Simulation summary

Compound	System	Functional	Remark	Result
amorphous Ga-Zn oxide (Ga:Zn = 1:2)	O atom (bonded to 1 Ga and 3 Zn; 2.94 Å from the defect) at interstitial H (charge -1; as H on metal; nearest metals Zn at 1.6 Å, Zn at 1.7 Å, Zn at 2.9 Å, Zn at 3.1 Å and Ga at 3.2 Å)	HSE06 on r2SCAN geometries	such values missed their lab check; a learned potential made the glass; usually not the lowest form at this charge	¹⁷O C_Q 3.11 MHz
α-Al<sub>2</sub>O<sub>3</sub> (surface orientation (1-102), no adsorbates)	ordered monolayer of the sulfonic acid C10H5F17O3S (R-SO3H → RSO3* + H*, R = 1H,1H,2H,2H-perfluorodecyl, H* on a surface anion), coverage 2.74 molecules nm⁻², 2 per surface cell	optB88-vdW on rev-vdW-DF2 geometries	this kind of calculation missed its lab check; such changes were mostly too negative	coating-induced work function change Δφ from the vacuum level shift under flat-band conditions 0.19 eV
substitutional B on the Si sublattice with added H, close to the interface of SiO<sub>2</sub> on Si(001) (model 3)	z = 7.7 Å into Si, with z = 0 at interface 1	HSE06	one site in one model; this method missed its lab check	isotropic Si-29 hyperfine coupling constant of the atom with the largest spin density, charge state -1 -180.1 MHz
zircon (ZrSiO<sub>4</sub>)	Cu at the Zr position (CuZr)	r2SCAN	-	d<sub>NN</sub>(Cu–O) at q = -3 2.17 Å; off-center displacement of Cu (charge state -3) 0.01 Å
fluorinated monoclinic ZrO2(-111), with 18.0 F per nm²	reaction Zr* + 4 F* + Sn(acac)2(g) → Zr vacancy + ZrF3(acac)(g) + SnF(acac)(g) at a top Zr atom (originally bonded to 6 F; already out on the surface, 6.4 Å from its lattice site), in a rebuilt form of the surface, 1.33 nm² cell	rev-vdW-DF2//r2SCAN+rVV10	r2SCAN+rVV10 missed its lab check on which materials etch; the surface has many rebuilt forms, and lower ones may exist; the surface is metastable, as it has a lower form	energy change of the overall reaction per etched atom 1.63 eV
a-InGaZnO<sub>4</sub> with 6.9 surface OH sites per nm²	band of the Zn-C stretch of CH2 bonded to C and Zn (mixed with the Ga-O stretch of O bonded to Ga, In and Zn; one mode per cell) at the reacting site after the step O-H* + ZnEt2 → O-ZnEt* + C2H6, slab model with a cell area of 1.2 nm²	rev-vdW-DF2	one small patch, and a learned potential made the glass; the product may have lower forms	mean length of the bonds involved in the stretch 1.940 Å
P_Co substitutional defect at the Σ3 (112)/[1-10] symmetric tilt GB in fluorite CoSi<sub>2</sub>	solute concentration per unit boundary area: 0.96 nm⁻²	RPBE	not checked against measurements	minimum E<sub>seg</sub> with respect to an equivalent bulk CoSi<sub>2</sub> site (negative if bound) -0.51 eV
amorphous In-Ga-Zn oxide (In:Ga:Zn = 2:1:2)	O atom (bonded to 2 In and 1 Zn; 1.86 Å from the defect) at interstitial H (charge +1; as a hydroxyl; nearest metals In at 2.5 Å, In at 2.5 Å, In at 2.7 Å, Zn at 3.0 Å and In at 3.3 Å)	r2SCAN	such values missed their lab check; a learned potential made the glass	¹⁷O C_Q 4.11 MHz; asymmetry η<sub>Q</sub> of the quadrupole coupling tensor 0.34